Compound & Space group & Method & Result \\
\hline
V$_{2}$WGe$_{2}$ & P4/mbm & r2SCAN+SOC & density of states within about 0.2 eV of the Fermi level 0.781 states/eV per atom \\
U$_{2}$RuC$_{2}$ & I4/mmm & PBEsol+SOC & density of states within about 0.2 eV of the Fermi level 1.915 states/eV per atom; largest spin moment on one atom 0.080 μB; largest orbital moment on one atom, in size 0.070 μB \\